Simulation summary

At the HSE06 on r2SCAN+rVV10 geometries level, a free-standing (101) film of 8 cation layers cut from polar orthorhombic (Pca21) Hf0.5Zr0.5O2 (polar axis c, Hf and Zr in alternate planes, with 1 H2O taken up on each face and 1 × (H⁺ taken off on the positive face and H⁺ added on the negative face) per 37 Å² cell) (remark: not checked against measurements; the bare film is only metastable; sensitive to the arrangement of H) shows a Δ(E$_{vac}$ − E$_{VBM}$) relative to the bare film (bulk VBM, mean of the two faces) of -0.23 eV.
According to one-shot HSE06 on r2SCAN+rVV10 orbitals and geometries, an unsupported (100) thin film of polar orthorhombic HfO$_2$ (space group Pmn21) with a thickness of 8 metal-atom layers (planes indexed using lattice constants 3.4, 5.1, 3.8 Å, after adsorption of 2 H$_2$O on each face of the 39 Å² cell) (remark: not checked against measurements; sensitive to the arrangement of H) has a Δ(E$_{vac}$ − E$_{VBM}$) relative to the bare film (bulk VBM, mean of the two faces) of 1.17 eV.
At the r2SCAN+rVV10 level, a free-standing (110) slab of tetragonal (P42/nmc) ZrO$_2$ with 6 cation layers (reference cell for hkl: 3.6 × 3.6 × 5.2 Å, O → NH substitutions per face: 2 per 26 Å²) (remark: not checked against measurements; the bare film is only metastable; it may have no barrier to the lower form; sensitive to the arrangement of H; only metastable) shows a Δ(E$_{vac}$ − E$_{VBM}$) relative to the bare film (bulk VBM, mean of the two faces) of -1.90 eV.